Calculated properties

formula; system; functional; remark; (+/0) charge transition level below the CBM [eV]; (0/-) charge transition level below the CBM [eV]; (+/0) charge transition level above the VBM [eV]; (0/-) charge transition level above the VBM [eV]
N on O's site in amorphous InGaZnO4 of low density (5.53 g/cm³); at an O site originally bonded to Ga at 1.88 Å, Zn at 1.99 Å, Ga at 2.02 Å, In at 2.31 Å; DD-PBE0; "a learned potential made the glass; not checked against measurements, and a related check on crystals missed; a single hole may be bound too weakly; one site in one model"; 0.63; 1.83; 2.98; 1.79